First-principles data

At the PBEsol+DMFT level, Ba3HfMn2O9 (space group #156) shows a largest screened d-shell local moment in the paramagnetic phase of 2.968 μ_B and a largest instantaneous d-shell magnetic moment of 3.171 μ_B.
According to PBEsol, Al4Co3Cu (space group #10) has a V/N of 11.9 Å^3/atom.
According to TM, Nb5Se4 (space group I4/m) (remark: doubtful: it includes the strain energy of another functional's geometry) has a formation energy of -0.79 eV/atom.
At the rSCAN level, SnBr2 (space group Pnma) (remark: doubtful) shows a harmonic mean of the directional hole effective masses of 0.833 m0.
At the MACE-MPA-0 (machine-learned potential) level, Sc4CoCu3 (space group P4/mmm) shows an elastic stiffness constant C44 of 42.79 GPa, a Poisson's ratio from the Hill-averaged bulk and shear moduli of 0.287, an aggregate compressional wave velocity V_P of 5.199 km/s, a shear sound speed (polycrystalline) of 2.840 km/s and a θ_D^el of 368.4 K.
According to rVV10, C4H9Cl2F3O3PSSb (space group #14) has a harmonic mean of the directional hole effective masses of 3.509 m0.
At the PBEsol level, Sc2AsSb (space group R-3m) shows a density of electronic states g(E) within roughly 0.2 eV on either side of the Fermi level of 0.199 states/eV per atom and a mean Fermi velocity ⟨v_F⟩ of 6.664 10⁵ m/s.
At the r2SCAN level, AlFeMgNb (space group #216) (cell parameters taken from MgNbRuAl) shows a magnetic moment per atom of 0.11 Bohr magnetons per atom.